Calculated properties

Formula & System & Functional & Remark & E_kin,⊥ of the Si atom at 46.57 fs [eV] & E_kin,⊥ of the Si atom at 58.57 fs [eV] & E_kin,⊥ of the Si atom at 73.53 fs [eV] & E_kin,⊥ of the Si atom at 89.9 fs [eV] \\
\hline
rearranged form of amorphous Si3N4 with NH2 and NH & recoil ejection of Si from the surface, kick along the outward normal to the Si atom, which has 4 Si-N bonds to the surface and lies 3.29 Å below the highest atom, 1.16 nm² cell at 0 K, one trajectory after a recoil of 19.35 eV & r2SCAN molecular dynamics & a learned potential made the glass & 3.13 & 1.99 & 1.49 & 1.31 \\